Computed values

[PBEsol] Ni diffusion along the Σ5 (210)[001] symmetric tilt grain boundary in fcc Ag (remark: the same calculation in r2SCAN missed its lab check; may depend on the cell's width): migration barrier of the Ni interstitial or interstitialcy (along [001]) = 0.79 eV, migration barrier of the Ni interstitial or interstitialcy (along [1-20]) = 0.90 eV